Simulation summary

Q: What does r2SCAN+rVV10 give for KPtAs in P2<sub>1</sub>3?
A: The ΔE<sub>f</sub> is -0.6 eV atom⁻¹.

Q: What does DFT (r2SCAN) give for TbRhBi in Pnma (no spin)?
A: The ΔE<sub>f</sub> is -0.8 eV atom⁻¹.